Calculated properties

Calculations on Na2TaNbO6 (R3) with SevenNet-0 (machine-learned potential) yield a ΔHf of -2.57 eV/atom.
With MACE-MPA-0 (machine-learned potential), we obtain for Al2Ga2N3P (Pmm2) a ΔHf of -0.71 eV/atom.